orthorhombic Sr4Co5As5 (space group Cmcm, #63); GGA-PBE; length of lattice vector a 4.070 Å; unit-cell parameter b 32.23 Å; c-axis lattice parameter 8.681 Å
monoclinic Mg2TiSiO6 (space group Cm, #8); GGA-PBEsol; mean atomic volume 10.8 Å³ per atom